Calculated properties

compound & symmetry & theory & remark & result \\
\hline
ordered Ga$_{0.5}$In$_{0.5}$AlO$_3$ & P-3m1 & HISS & - & electron effective mass 0.34 m0 \\
MoP$_3$ReTa & Cm & GGA-PBEsol & without LO-TO splitting & highest Γ-point phonon frequency 429 cm^-1 \\